With r2SCAN meta-GGA, we obtain for CdZn4S5 (space group P3m1) (+1% biaxial strain in the (0001) plane) an electron band mass of 0.22 m₀.
Calculations on Al2GaP2As (space group Cm) with r2SCAN meta-GGA yield an electron band mass of 0.34 m₀.
Calculations on ordered ScIn0.5Al0.5O3 (space group Cm) (on the lattice of Sc2GaAlO6) with DFT (PBEsol) yield an electron band mass of 0.42 m₀.
With DFT (PBEsol), we obtain for HgPbSe2 (space group P3m1) an electron band mass of 0.13 m₀.
With PW91, we obtain for CsRbBa2Cl6 (space group P4/mmm) an electron band mass of 0.49 m₀.
Calculations on TeSe2 (space group P4_32_12) (+1% biaxial strain in the (110) plane) with DFT (PBE) (remark: doubtful) yield an electron band mass of 0.25 m₀.
With DFT (PBE), we obtain for Al3PAs2 (space group Cm) (remark: doubtful) an electron band mass of 0.32 m₀.
Calculations on PdCs2F6 (space group Fm-3m) (+2% uniaxial strain along [111]) with WC yield an electron band mass of 4.00 m₀.